Computed values

formula  symmetry  case  theory  remark  result
amorphous oxide with a metal composition of In:Ga:Zn = 3:1:2  -  O atom (neighbours Ga at 1.81 Å (which has 5 O), Zn at 2.01 Å (4 O), In at 2.09 Å (6 O), In at 2.48 Å (6 O)), defect-free, quenched sample 2, 1 eV broadening, energy scale calibrated to ZnO's measured peak  LAK with a full core hole on r2SCAN geometries  such values missed their lab check; a learned potential made the glass  O K-edge onset energy (σ = 0.25 Mb) 532.29 eV; centroid energy of the O K-edge absorption spectrum between 528 and 548 eV 538.92 eV; X-ray absorption peak energy Ep (O K edge, 1st of 4 peaks) 535.7 eV; photon energy of O K-edge absorption peak 2 of 4 539.5 eV; photon energy at the 3rd of 4 O K-edge absorption maxima 541.9 eV; energy position of peak 4 of 4 in the O K-edge X-ray absorption near-edge structure 544.8 eV
amorphous InGaZnO₄  -  O atom (neighbours Ga at 1.95 Å (which has 5 O), Zn at 2.06 Å (4 O), In at 2.12 Å (5 O), In at 2.29 Å (5 O); 1.58 Å from the defect) at an O vacancy (charge +2; the missing O was bonded to 1 In, 1 Ga and 2 Zn; nearest metals Ga at 2.0 Å, Zn at 2.1 Å, Zn at 2.2 Å, In at 2.4 Å and Ga at 3.5 Å), 1 eV broadening, energy scale calibrated to ZnO's measured peak  r2SCAN with a full core hole  such values missed their lab check; a learned potential made the glass  O K-edge onset energy (σ = 0.25 Mb) 531.94 eV; centroid energy of the O K-edge absorption spectrum between 528 and 548 eV 538.57 eV; X-ray absorption peak energy Ep (O K edge, 1st of 5 peaks) 533.4 eV; photon energy of O K-edge absorption peak 2 of 5 536.1 eV; photon energy at the 3rd of 5 O K-edge absorption maxima 538.7 eV; energy position of peak 4 of 5 in the O K-edge X-ray absorption near-edge structure 541.7 eV
the gas-phase oxidative addition RhCp + H2O → RhHCp(OH)  -  -  r2SCAN-D4//ωB97X-D3(BJ)  the same calculation in ωB97M-V missed its lab check on activation energies  ΔH‡(298 K) relative to separated reactants on the singlet surface -13.4 kJ/mol
gaseous Ir(CO)(CNMe)⁻  -  singlet, anion of: carbonyl(methyl isocyanide)iridium  ωB97X-D3(BJ)  -  Ir Hirshfeld charge -0.29 e; net Hirshfeld charge on coordinated CO -0.34 e; Hirshfeld charge on the methyl isocyanide ligand -0.37 e
one HF molecule on free-standing monolayer h-BN with a triangular nine-atom hole (six B and three N) whose 9 rim atoms each carry one H  -  -  rev-vdW-DF2 on r2SCAN+rVV10 geometries  r2SCAN+rVV10 missed its lab check on the few such cases measured; a lower path may be missing; partly strain, at r2SCAN+rVV10's lattice constant  barrier to pass through the sheet from its deepest physisorption well 0.38 eV; barrier Eb from the well in the pore to the highest-energy point of the transit 0.38 eV
Pca2₁ ZrO₂ with 6.25% Si on the cation sites  -  (111) film at +1% biaxial strain, one quasi-random Zr30Si2O64 cell, uniform polarization reversal through the tetragonal structure  r2SCAN+rVV10  the polar phase is strongly distorted  saddle-point volume per cation site 33.72 Å3; calculated E_gap (at the transition state) 4.47 eV
Ni₂Si  Pnma  free-standing 0.7 nm thick (001) film, 12 atomic layers, both faces Ni-terminated and cut 0.64 Å above the next Si layer, 300 K, current along [010]  RPBE on rescaled r2SCAN geometries  not checked against measurements  Sharvin conductance per unit width 5.92 G₀/nm; ballistic conductance normalised to cross-sectional area 0.642 ×10¹⁵ S/m²; ballistic conductance per unit area normalised by its bulk value 0.996; bulk-normalized conductivity (CRTA, same τ as bulk) 0.932
amorphous oxide with a metal composition of In:Ga:Zn = 3:1:1  -  Ga atom (neighbours O at 1.88, 1.96, 1.96 and 2.01 Å; H at 1.66 Å; nearest metal In at 2.95 Å; 1.66 Å from the defect) at an O vacancy holding one H (charge -1; as H on metal; the missing O was bonded to 3 In and 1 Ga; nearest metals Ga at 1.4 Å, In at 2.0 Å, In at 2.5 Å, In at 3.6 Å and Ga at 3.9 Å)  LAK on r2SCAN geometries  such values missed their lab check; a learned potential made the glass; metals trap two of the electrons, and in HSE06 such forms are almost never as stable as charge +1  gallium-71 quadrupolar coupling C_Q 14.3 MHz; electric field gradient asymmetry parameter 0.29
diamond cubic Si  Fd-3m  Te on Si's site, charge +1, 1 unpaired electron, no free-carrier scattering, 1e20 defects/cm³, 300 K, relaxation-time approximation  r2SCAN + T-matrix and Boltzmann transport  this method missed its lab check on dopants that give free carriers; leaves out scattering by the defect's spin or reorientation; sensitive to a small gap between the defect's levels  cut-off frequency below which phonon modes account for 50% of the lattice heat conduction 1.5 THz; phonon mean free path Λ corresponding to a normalized cumulative thermal conductivity of 50% 720 nm
monoclinic (P21/c) ZrO2 with Ce on 6.25% of the cation sites, with the dopants filling adjacent cation planes in turn, normal to the polar phase's c axis  -  stress-free, Zr30Ce2O64 cell  r2SCAN+rVV10  -  cell angle beta 99.0 deg; volume per cation site 35.50 Å3
Al₆Re  Cmcm  interstitial carbon atom  RPBE + defect scattering theory  not checked against measurements; only the initial slope, as a whole at.% may add far less; a host atom left its site as it relaxed  orientationally averaged specific residual resistivity (dilute limit) 104 μΩ cm per at.%
hydroxylated α-cristobalite SiO₂(101) with 4.9 single silanols per nm²  -  reaction O-TaCl4* + GeH4 → O-TaHCl3* + GeH3Cl (ligand swap with a co-reactant; following O-H* + TaCl5 → O-TaCl4* + HCl; the grafted Ta is bonded to one O and one OH of the surface), 1.63 nm² cell  r2SCAN+rVV10  -  net charge of the reacting Ta atom from Bader analysis of the transition state 2.66 e; net charge of the reacting Cl atom from Bader analysis of the transition state -0.60 e; net charge of the reacting Ge atom from Bader analysis of the transition state 1.49 e; net charge of the reacting H atom from Bader analysis of the transition state -0.46 e
La substituting for Hf in a Ti₃AlC(001)/monoclinic HfO₂(001)/Ti₃AlC(001) stack  -  2.8 Å from the electrode's outer plane at interface 1, at a site bonded to 6 O, 7.5×10¹³ per cm²  DFT-HSE06  one site in one model; run without spin  change in the electrode's Bader electron count caused by the defect -0.08; lanthanum Bader charge 2.09 e
N-incorporated SiO₂ on Si(110)  -  Si dangling bond (backed by three Si, a centre of the Pb family) (charge +1; 1.3 Å into the Si from the interface; nearest its centre are Si at 0.0 Å, Si at 2.3 Å and Si at 2.3 Å) in a stack  PBEsol on HSE06 geometries  atoms' shifts narrowly missed their lab check; one small model of the interface  initial-state contribution to the defect-induced Si 2p binding-energy shift of an atom 4.2 Å from the defect's center 0.30 eV
gas-phase fragmentation of the Rh(NH₂)⁻ anion to Rh⁻ + NH₂  -  -  ωB97M-V//ωB97X-D3(BJ)  not checked against measurements; spin-contaminated; an atom's spin-orbit lowering may be too small  dissociation energy (T = 0 K) 2.41 eV
EtCpH adsorbed on Si-terminated CoSi2(111)  -  EtCpH: 1-ethylcyclopentadiene  detailed balance with unit sticking on rev-vdW-DF2  this method missed its lab check on binding energies  log₁₀ of the desorption rate coefficient in s⁻¹ at 200 °C 7.4; log₁₀ of the desorption rate coefficient in s⁻¹ at 300 °C 9.5; log₁₀ of the desorption rate coefficient in s⁻¹ at 400 °C 10.9